* gas-phase reaction TaF4(OiPr) → TaF4 + OiPr: PBE0-D3(BJ) d(Ta-O) to the leaving ligand in the reactant 1.812 angstrom, cumulative Wiberg-Mayer bond order of the leaving ligand to the remaining fragment 1.19, inverse compliance constant of the breaking bond 515 N/m, q_Bader(LG), reactant (LG = leaving group) -0.48 e, vertical bond dissociation energy, electronic energy only 525 kJ mol⁻¹